Simulation summary

CsLiSrCl4 [P21/m] by r2SCAN+rVV10 => electron DOS effective mass 0.46 m_e, CB effective density of states at 300 K 7.7e+18 cm⁻³, energy of the next conduction band above the lowest one 0.87 eV, hole eff. mass 1.8 m_e, effective hole mass for density of states calculations 3.8 m_e, VB effective density of states at 300 K 1.9e+20 cm⁻³
C17H12F3NO2 [P-1] by r2SCAN+rVV10 => electron DOS effective mass 6.3 m_e, CB effective density of states at 300 K 4e+20 cm⁻³, energy of the next conduction band above the lowest one 0.00 eV, hole eff. mass 5.8 m_e, effective hole mass for density of states calculations 7.6 m_e, VB effective density of states at 300 K 5.3e+20 cm⁻³
BaAu2SnS4 [I222] by r2SCAN+rVV10 => electron DOS effective mass 0.40 m_e, CB effective density of states at 300 K 6.3e+18 cm⁻³, energy of the next conduction band above the lowest one 1.28 eV, hole eff. mass 0.56 m_e, effective hole mass for density of states calculations 0.68 m_e, VB effective density of states at 300 K 1.4e+19 cm⁻³
Cs3AuSi4 [Pmmn] by r2SCAN meta-GGA => electron DOS effective mass 1.2 m_e, CB effective density of states at 300 K 3.2e+19 cm⁻³, energy of the next conduction band above the lowest one 0.00 eV, hole eff. mass 0.54 m_e, effective hole mass for density of states calculations 2.4 m_e, VB effective density of states at 300 K 9.4e+19 cm⁻³